compound; space group; case; method; result
L12 NbRu3; Pm-3m, no. 221; Ir_Ru, site fraction 1/24; DFT (r2SCAN); ΔE_sub -0.81 eV
ScNi6Ge4; P-6m2, no. 187; Sn_Ge (9-fold site), site fraction 1/12; DFT (PBEsol); ΔE_sub 1.16 eV
Ba2SrLu4O9; R32; -; SevenNet-l3i5 (machine-learned potential); elastic-constant Debye temperature T_D 348.8 K
NbMoAlC; P63mc; neutral Al-on-Nb antisite, 32-atom cell; hybrid DFT (HSE06); DOS near E_F (about ±0.4 eV) 0.327 states/eV per atom